Computed values

cubic K₂PtBr₆, holes | r2SCAN + SOC (remark: The undoped crystal's own electrons and holes change the coefficient by 10 μV/K or more up to 10¹⁸ per cm³ at 900 K, and the second set's often at heavier doping and lower temperature too. Those values hang on the gap, and on giving electrons and holes the same relaxation time. r2SCAN usually makes a gap too narrow. HSE06 gives these bands a gap of 1.94 eV) | thermopower S with 1e+18 carriers/cm³ at 600 K: 760 uV/K | thermopower S with 1e+19 carriers/cm³ at 600 K: 562 uV/K | thermopower S with 1e+20 carriers/cm³ at 600 K: 366 uV/K | thermopower S with 1e+21 carriers/cm³ at 600 K: 184 uV/K